DFT results

Crystal, Space group, Case, Theory, Remark, Result
In-Zn-O in the amorphous phase (In:Zn at. ratio 1:5), -, "O atom (neighbours Zn at 2.02 Å (which has 4 O), Zn at 2.03 Å (4 O), Zn at 2.11 Å (4 O), In at 2.23 Å (5 O)), no defects, quench #3, broadening = 1 eV, energy calibrated to expt. ZnO peak", r²SCAN with a full core hole, such values missed their lab check; a learned potential made the glass, onset of the O K-edge absorption (where the cross-section reaches 0.25 Mb) 531.57 eV; centroid of the O K-edge absorption (over 528 to 548 eV) 538.29 eV; peak energy of the O K-edge absorption (1st of 3 peaks) 534.2 eV; peak energy of the O K-edge absorption (2nd of 3 peaks) 538.2 eV; peak energy of the O K-edge absorption (3rd of 3 peaks) 546.7 eV
"rearranged form of amorphous Si3N4 with F and NH, after replacing 3.4 N per nm² by 3 F each", -, 1.16 nm² surface cell, r²SCAN+rVV10, "a rebuilt layer, which a real surface needn't reach; from a provisional projection; one patch of a glass that a learned potential made", mean ICOHP of the intact back bonds to N before the modification (lifted surface Si bonded to 2 F of the added atoms) -8.42 eV; mean ICOHP of the intact back bonds to N after the modification (lifted surface Si bonded to 2 F of the added atoms) -8.27 eV
hydroxylated m-HfO2(001) with 7.6 bridging OH per nm², -, "reaction O-H* + SiH2(NEt2)2 → O-SiH2(NEt2)* + HNEt2 (first ligand exchange), 1.06 nm² supercell", r²SCAN+rVV10, -, "change in the cell's outward dipole (after the step, with any gaseous product gone, from the surface before the step) 0.05 e Å"
(-111)-oriented HfF4 surface, -, "reaction Hf* + 4 F* + 2 Ga(NMe2)3(g) → Hf vacancy + HfF2(NMe2)2(g) + 2 GaF(NMe2)2(g) at a top Hf atom (originally bonded to 6 F), 1.78 nm² surface cell", r²SCAN+rVV10, this method missed its lab check on which materials etch, overall reaction energy per atom removed 3.75 eV
dissociation step *COH → *OH + *C on the (100) facet of HfN terminated by both Hf and N, -, -, r²SCAN+rVV10//rev-vdW-DF2, the same calculation in rev-vdW-DF2 missed its lab check, activation barrier from the adsorbed reactant 0.06 eV
Ga-Zn-O in the amorphous phase (Ga:Zn at. ratio 1:5), -, "O atom (of a hydroxyl; neighbours Zn at 2.01 Å (which has 4 O), Zn at 2.03 Å (4 O), Zn at 2.07 Å (4 O); H at 0.968 Å; 0.97 Å from the defect) at interstitial H (charge +1; as a hydroxyl; nearest metals Zn at 2.3 Å, Zn at 2.5 Å, Zn at 2.5 Å, Zn at 2.6 Å and Zn at 2.7 Å), broadened by 1 eV, energy scale aligned to the experimental peak of ZnO", r²SCAN with a full core hole, such values missed their lab check; a learned potential made the glass, onset of the O K-edge absorption (where the cross-section reaches 0.25 Mb) 533.80 eV; centroid of the O K-edge absorption (over 528 to 548 eV) 539.48 eV; peak energy of the O K-edge absorption (1st of 3 peaks) 536.1 eV; peak energy of the O K-edge absorption (2nd of 3 peaks) 537.7 eV; peak energy of the O K-edge absorption (3rd of 3 peaks) 539.7 eV
a-As2Se3, -, "reaction Se-Se + HCl → Se-Cl + H-Se of one molecule with one Se-Se bond, one 2.35 Å bond taken as representative, with the attacked Se bonded to 1 Se and 1 As and the leaving Se bonded to 1 Se and 1 As at an angle of 103° to the bond", PBE0-D3(BJ) on r²SCAN+rVV10 geometries, the same calculation in r2SCAN+rVV10 missed its lab check on reaction energies; a learned potential made the glass, "reaction energy (from the free gas and the empty glass, negative if favourable) 0.89 eV"
α-Al2O3, R-3c, "C on Al's site next to Ca on Al's site, in its lowest form at each charge", r2SCAN, not checked against measurements, "relaxation volume (charge -1, Fermi level at the valence band top) 14.4 Å³; relaxation volume (charge -1, Fermi level at the conduction band bottom) 6.5 Å³"
NbAl3, I4/mmm, "Al migration by the vacancy mechanism, self-diffusion", optB86b-vdW on r²SCAN geometries, not checked against measurements; activation energies built on it missed their lab check, migration barrier (within the (001) plane) 0.84 eV; upper bound on the migration barrier (in all three dimensions) 1.13 eV
homogeneous gas reaction in which AlH(CH3)Cl and AlH3 swap ligands to yield AlH2Cl and AlH2(CH3), -, -, PW6B95-D3(BJ)//ωB97X-D3(BJ), not checked against measurements, reaction enthalpy at 298 K 5.0 kJ/mol
In-Ga-O in the amorphous phase (In:Ga at. ratio 1:2), -, "O atom (bonded to 1 In and 2 Ga; 3.22 Å from the defect) at an O vacancy (charge 0; the missing O was bonded to 1 In and 2 Ga; nearest metals Ga at 1.7 Å, In at 1.8 Å, Ga at 2.4 Å, Ga at 3.4 Å and Ga at 3.4 Å)", r2SCAN, such values missed their lab check; a learned potential made the glass; it may ionize in a larger cell, quadrupole coupling C_Q of ¹⁷O 4.67 MHz; field-gradient asymmetry η 0.43
polar orthorhombic (Pca21) Hf0.5Zr0.5O2 with Zn on 3.12% of the cation sites and compensating vacancies on 1.56% of the O sites, -, "(001) layer, -2% biaxial strain, one quasi-random Zr16Hf15ZnO63 structure, lowest polarization-inversion path found with no constraint on the path, 32 formula units", r²SCAN+rVV10, not checked against measurements; the path passes a structure below both polar states, switching barrier 28.5 meV per formula unit